At the PBEsol level, tetragonal ordered HfIn0.5Ga0.5 [P4/mmm] shows a cell volume per atom of 19.2 Å^3/atom.
According to PBEsol+D3, monoclinic ordered Mg0.75Zn0.25Te [Cm] has a heat of formation of -0.67 eV/atom.
According to r2SCAN+D3(BJ)-ATM+SOC, RbCl2 [I4/mmm] has a heat of formation of -1.60 eV/atom.
At the LDA level, hexagonal YSi2 (+1.2% shear strain between [0001] and [1-100]) shows a D(E) averaged from about 0.2 eV below to about 0.2 eV above E_F of 0.582 states/eV per atom and a Fermi velocity averaged over the Fermi surface of 6.991 10⁵ m/s.
According to WC, NaAlH2 [Cmcm] has a computed minimum direct band gap of 0.802 eV.
According to TASK, NaCl-type BaO (+0.5% biaxial strain in the (001) plane) has a computed electronic band gap of 3.31 eV. In experiments on unstrained BaO (Fm-3m), the band gap is 4.2 eV (single crystal).
At the HSE06 level, hexagonal ordered Si0.5Sn0.5 [P63mc] shows a computed minimum direct band gap of 0.965 eV.
At the BLYP level, tetragonal Li2MgZnBi2 [P-4m2] shows a G_VRH of 17.94 GPa, a polycrystalline Young's modulus (Hill) of 44.08 GPa, an elastic stiffness constant C11 of 52.66 GPa, an elastic stiffness constant C12 of 13.12 GPa, an elastic stiffness constant C13 of 16.17 GPa and an elastic stiffness constant C33 of 47.44 GPa.
At the PBEsol level, hexagonal NaSrP [P-62m] shows a θ_D from elastic constants of 350.5 K.
At the DD-PBE0 level, monoclinic Li2AlGaI8 [C2] (+1.5% uniaxial strain along [001], other dimensions held) shows a computed minimum direct band gap of 4.933 eV.
At the PBEsol level, tetragonal Al2CTe [I-42d] shows a θ_D from elastic constants of 437.0 K.
According to PBEsol, ferroelectric LiTaO3 [R3c] (-3% uniaxial strain along [0001]) has an E_strain of 6.658 meV/atom and a uniaxial stress σ (positive in tension) of -6.682 GPa.